First-principles data

Crystal & Symmetry & System & Theory & Remark & Result \\
\hline
ordered AlTe₀.₅Se₀.₂₅S₀.₂₅ & P3m1 & [11̄00] axis strained uniaxially by -2% & PBE+D3(BJ) & - & mean transverse normal strain 0.464 % \\
MnFe₂ & Cmmm & - & revPBE & doubtful: it includes the strain energy of another functional's geometry & ΔHf 0.1 eV per atom \\
rock-salt LaN & Fm-3m & - & DFT-PBEsol & - & Hill-averaged shear modulus GH 72.68 GPa; VRH-averaged elastic modulus E 183.6 GPa; second-order elastic constant C11 225.2 GPa; second-order elastic constant C12 81.30 GPa; second-order elastic constant C44 73.16 GPa; VRH Poisson's ratio 0.263 \\
cubic trivanadium silicide & - & (111) plane strained biaxially by +1% & DFT-PBEsol & - & lowest zone-centre optic mode frequency (negative when imaginary) 117.0 cm⁻¹ \\